* MnSr2I6 (#162): rVV10 V/N 41.5 Å³/atom
* RhZr (#62), lattice fixed to that of ZrAl: r²SCAN electrical resistivity at 300 K 50.5 μΩ cm
* V4GaSnC2 (P-6m2): AM05 enthalpy of formation -0.49 eV/atom
* ZnVZr2 (#123): r²SCAN ρ 6.768 g cm⁻³, mean NN distance 2.863 angstrom, cell length a 3.345 angstrom, lattice parameter c 6.553 angstrom, average Zr-site bond length (14 nearest neighbors) 3.068 angstrom
* InPt2Sc (#123): HSE single-crystal elastic constant C13 115.6 GPa, single-crystal elastic constant C33 231.0 GPa, single-crystal elastic constant C44 65.41 GPa, ν_VRH 0.343
* In2SnTi5O2 (#139): HISS electronic DOS in a window of about ±0.4 eV centered on the Fermi energy 0.508 states/eV per atom, maximum phonon frequency at Γ (simulation cell) 575.2 cm⁻¹
* Au2SbAsS4 (#1): HSE (remark: doubtful: it includes the strain energy of another functional's geometry) energy of mixing ΔE_mix (reference states: AuSbS2 and AuAsS2, both in space group P-1) 4.262 meV per atom
* RuFrF6 (#148): HISS (remark: without LO-TO splitting) highest Γ-point phonon frequency 695 cm⁻¹
* In2Te (#12): DFT-LDA electronic DOS in a window of about ±0.2 eV centered on the Fermi energy 0.422 states/eV per atom
* MgZnGa6 (P4/mmm): HSE (remark: without LO-TO splitting) highest Γ-point phonon frequency 225 cm⁻¹
* PdV (#123): r2SCAN+SOC electronic DOS in a window of about ±0.2 eV centered on the Fermi energy 0.887 states/eV per atom, mean Fermi velocity ⟨vF⟩ 4.046 10⁵ m/s, unscreened plasma energy averaged over polarisation directions 5.627 eV, intraband plasma energy for polarisation parallel to the basal plane 5.641 eV, intraband plasma energy for polarisation parallel to the c axis 5.599 eV, ⟨ρλ⟩ (orientational average) 7.211 10⁻¹⁶ Ω m²
* HgInF3 (#221): mBJ average electron effective mass 0.99 m0
* AlInGa2As3Sb (Amm2): HSE03 V/N 25.8 Å³/atom
* HgCd3S2Te2 (#156): DFT-LDA lowest Γ-point phonon frequency excluding acoustic modes (imaginary reported as negative) 18.57 cm⁻¹
* AgCsBr2 (#166), lattice fixed to that of RbAgBr2: r²SCAN εs 7.0
* Mg2ZnBe3As3H3 (R3): HSE calculated energy band gap 0.00 eV
* SnTaV2 (#63), under biaxial strain of -2.25% in the (001) plane: BEEF-vdW V/N 16.1 Å³/atom
* Li2KSb (#225): GGA-PBEsol average electron effective mass 0.47 m0
* Sn2Sc2La2N (#139): rSCAN electronic DOS in a window of about ±0.2 eV centered on the Fermi energy 0.866 states/eV per atom
* InAuSn (F-43m): HSE enthalpy of formation -0.18 eV/atom
* Bi2KCsO5 (#1): WC (remark: doubtful: the cell and its end members may not have kept one structure) energy of mixing ΔE_mix (reference states: Cs2Bi2O5 and K2Bi2O5, both in space group P1) 10.83 meV per atom
* TaGeSe2 (#187): SCAN+rVV10 V/N 21.6 Å³/atom
* AgZnZr (#129): DFT-LDA V/N 17.0 Å³/atom
* Hf2Si2SeS (#99): N12 V/N 16.5 Å³/atom
* TiMo2S5Se (#8): rVV10 V/N 19.4 Å³/atom
* PdAgC2 (P63/mmc): GGA-PBEsol enthalpy of formation 1.66 eV/atom
* HgNb3 (#223): HSE (remark: without LO-TO splitting) highest Γ-point phonon frequency 189 cm⁻¹
* CuYCaSi (#216): HSE enthalpy of formation -0.39 eV/atom
* PbPd7 (#139): PET-OMAD-S (machine-learned potential) single-crystal elastic constant C44 67.71 GPa, ν_VRH 0.380, longitudinal acoustic velocity (polycrystalline average) 4.195 km/s, transverse wave speed cT in a polycrystalline solid 1.847 km/s, Debye characteristic temperature from elastic data 249.1 K
* AlIrRhTa (#47): HSE (remark: without LO-TO splitting) highest Γ-point phonon frequency 322 cm⁻¹
* BaCa3Zn2 (P4mm), on the lattice of BaSr3Zn2: GGA-PBEsol lowest Γ-point phonon frequency excluding acoustic modes (imaginary reported as negative) 34.20 cm⁻¹
* Al2GaBN4 (#121): HSE06+BSE n_BSE(589 nm) 2.295